Computed values

## TiMnGe (Pnma)
r2SCAN results
N(EF): 0.22 per eV per atom

## Ru3NbTa2 (No. 123)
r2SCAN results
optical reflectivity R at 450 nm: 55 %
optical reflectivity R at 550 nm: 52 %
optical reflectivity R at 633 nm: 54 %
optical reflectivity R at 650 nm: 54 %

## CsH3F4 (No. 167)
HSE06 results
theoretical Eg^dir: 9.52 eV
theoretical electronic band gap Eg with SOC included: 9.51 eV

## SrPdSn (P21/c)
r2SCAN results
average Bader volume per Sr atom: 20.8 Å3
average Bader volume per Pd atom: 27.7 Å3
average Bader volume per Sn atom: 31.8 Å3

## UCuCl5 (No. 15)
r²SCAN+U results
mean atomic volume: 30.2 Å³/atom

## IrBaAsF (No. 129)
r2SCAN results
imaginary dielectric function ε2 (interband only) at 0.5 eV: 1.6
imaginary dielectric function ε2 (interband only) at 0.75 eV: 3.7
imaginary dielectric function ε2 (interband only) at 1 eV: 3.4
imaginary dielectric function ε2 (interband only) at 1.25 eV: 5.7
imaginary dielectric function ε2 (interband only) at 1.5 eV: 5.4
imaginary dielectric function ε2 (interband only) at 2 eV: 4.0

## Bi2AuPd2 (No. 12)
r2SCAN results
mean Bader charge on palladium atoms: -0.32 e
mean Bader charge on gold atoms: -0.41 e
mean Bader charge on bismuth atoms: 0.52 e

## NpRa2NaO6 (No. 225)
r2SCAN results
distance to the convex hull: 0.0 meV atom⁻¹
cohesion energy: 5.40 eV/atom
crystal density: 8.20 g/cm^3
SOC-corrected formation energy: -2.902 eV/atom

## Al3EuLaO7 (No. 4)
r2SCAN results
heat of formation: -3.42 eV/atom

## Ag2K2CsCl7 (No. 139)
r²SCAN+rVV10 results
abs. cross section per particle volume (small sphere in water, 400–700 nm): 8.4 μm²/μm³
abs. cross section per particle volume (small sphere in water, 700–1350 nm): 40 μm²/μm³

## La3YAs4 (Cmmm)
r²SCAN+rVV10 results
optical reflectivity R at 450 nm: 34 %
optical reflectivity R at 550 nm: 32 %
optical reflectivity R at 633 nm: 35 %
optical reflectivity R at 650 nm: 35 %

## Tl5AmS4 (C2/m)
r²SCAN+rVV10 results
distance between the nearest americium and sulfur atoms: 2.79 angstrom
distance between the nearest thallium and sulfur atoms: 2.82 angstrom

## C16H15NO3S (No. 2)
r²SCAN+rVV10 shifted to the HSE06 gap results
refractive index at 589 nm at 35° to the c axis: 1.74
n (λ = 589 nm, E at 11° to a): 1.88
index of refraction at 31° to the b-axis for a wavelength of 589 nm: 1.94

## PdBaAs (No. 194)
r²SCAN+rVV10 results
abs. cross section per particle volume (small sphere in water, 400–700 nm): 31 μm²/μm³
abs. cross section per particle volume (small sphere in water, 700–1350 nm): 7.4 μm²/μm³

## SrZnCo(PO4)2 (P-1)
r²SCAN+U results
C45: 0.2 GPa
C46: 3.0 GPa
C56: 5.9 GPa

## ScMg2Cu9 (R-3m)
r2SCAN results
abs. cross section per particle volume (small sphere in water, 400–700 nm): 22 μm²/μm³
abs. cross section per particle volume (small sphere in water, 700–1350 nm): 2.6 μm²/μm³

## HfAsS (No. 71)
r2SCAN results
centroid of the occupied S 3p PDOS (EF = 0): -3.72 eV

## Ga2PtPd9 (No. 123)
r2SCAN results
intraband plasma frequency: 3.58 eV
Fermi-surface rms average of vF: 2.88 ×10⁵ m/s
product of resistivity and mean free path: 12.8 ×10⁻¹⁶ Ω m²
minimum plasma frequency: 3.09 eV
max. plasma freq.: 3.80 eV
resistivity × MFP along the best axis: 11.5 ×10⁻¹⁶ Ω m²

## Al3Hf5N (No. 193)
r2SCAN results
average Bader volume per Hf atom: 16.3 Å3
average Bader volume per Al atom: 21.8 Å3
average Bader volume per N atom: 11.9 Å3

## ZnCuHfSc (No. 99)
r2SCAN results
Hf quadrupolar coupling constant CQ (absolute value): 809 MHz
Hf NQR frequency ν_NQR (highest line): 173 MHz
Vzz(Cu): 0.41 ×10²¹ V/m²
asymmetry parameter η of the Cu EFG tensor: 0.00
Cu quadrupolar coupling constant CQ (absolute value): 2.20 MHz
Cu NQR frequency ν_NQR (highest line): 1.10 MHz

## Ti3Zr4 (No. 176)
r2SCAN results
real part of the dielectric constant at a wavelength of 633 nm: -1.6
imaginary part of the dielectric constant at a wavelength of 633 nm: 31

## Cr2LaCaO6 (No. 31)
r²SCAN+U results
Vzz(Ca): -2.20 ×10²¹ V/m²
asymmetry parameter η of the Ca EFG tensor: 0.31
Ca quadrupolar coupling constant CQ (absolute value): 2.17 MHz
Ca NQR frequency ν_NQR (highest line): 0.461 MHz
Vzz(La): -11.0 ×10²¹ V/m²
asymmetry parameter η of the La EFG tensor: 0.33

## Mo2V5Ti2 (No. 12)
r2SCAN results
mean atomic volume: 14.9 Å³/atom

## ScCuCaS3 (No. 11)
r2SCAN results
heat of formation: -1.81 eV/atom

## NbNa2I6 (No. 148)
r²SCAN+rVV10 results
depth of the opposite-spin VBM below the overall VBM: 0.86 eV
energy separation between the spin-up and spin-down conduction band minima: 0.54 eV

## La3AgZn3 (Imm2)
r2SCAN results
optical reflectivity R at 450 nm: 61 %
optical reflectivity R at 550 nm: 67 %
optical reflectivity R at 633 nm: 67 %
optical reflectivity R at 650 nm: 68 %

## PdRhZr4 (No. 124)
r2SCAN results
real part of the dielectric constant at a wavelength of 633 nm: -5.5
imaginary part of the dielectric constant at a wavelength of 633 nm: 24

## GaMn3C (No. 221)
r2SCAN results
abs. cross section per particle volume (small sphere in water, 400–700 nm): 14 μm²/μm³
abs. cross section per particle volume (small sphere in water, 700–1350 nm): 4.4 μm²/μm³

## spinel cadmium aluminum selenide
r²SCAN shifted to the HSE06 gap results
static refractive index n(0): 2.62
ε∞: 6.87
index of refraction n for 589 nm light: 2.82
direct absorption onset at α = 1 μm⁻¹: 2.47 eV
theoretical E_onset − Eg: 0.08 eV
direct absorption onset at α = 10 μm⁻¹: 3.53 eV

## TiGa2 (I41/amd)
r2SCAN results
Ti 3d projected DOS at the Fermi level (states/eV per Ti atom): 0.68
Ga 4s projected DOS at the Fermi level (states/eV per Ga atom): 0.018
Ga 4p projected DOS at the Fermi level (states/eV per Ga atom): 0.093

## CuRb2AsO4 (No. 11)
r2SCAN results
distance between the nearest arsenic and oxygen atoms: 1.67 angstrom
distance between the nearest copper and oxygen atoms: 1.82 angstrom
distance between the nearest rubidium and oxygen atoms: 2.79 angstrom

## InSbS (No. 12)
r²SCAN+rVV10 shifted to the HSE06 gap results
n (λ = 589 nm, E at 4° to a): 3.21
refractive index nb at 589 nm: 3.52
refractive index at 589 nm nearly normal to the ab plane: 3.88